Computed values

Hf4Lu3Nb3O20 (P-1) / GGA-PBEsol / volume: 11.4 Å³/atom
NTi8 (P-3m1) / GGA-PBE / volume: 15.9 Å³/atom
F7InLuRb (P63) / r²SCAN / volume: 16.0 Å³/atom
Mg2Nb8O16Ti (P2) / r2SCANh / volume: 11.2 Å³/atom
Ba3Cl9Sr2 (P-4), ISPIN = 1 / r2SCAN+rVV10 / volume: 30.8 Å³/atom
As2BaFe (P21/m) / r²SCAN / volume: 24.6 Å³/atom
Heusler InPt2Sc / r²SCAN / volume: 17.5 Å³/atom
LiNb2O4 (P-3m1) / r²SCAN / volume: 10.9 Å³/atom
BiClO4Y2 (P4mm) / HSE06+D3 / volume: 15.8 Å³/atom
Ge4P4Ru (P1) / r²SCAN / volume: 18.1 Å³/atom
K3V3O8 (P-3m1) / r2SCAN+U / volume: 14.5 Å³/atom
CrO6Ti2 (P42/mnm) / GGA-PBE / volume: 10.3 Å³/atom
Ca2ScSbO6 (P21/c) / r²SCAN / volume: 12.2 Å³/atom
Pt2B (Imm2), no spin / r²SCAN / volume: 13.3 Å³/atom
H3La3O8V (P21/m) / r2SCAN+U+rVV10 / volume: 12.4 Å³/atom
CuLaO4Ti (Cmme) / r²SCAN / volume: 13.4 Å³/atom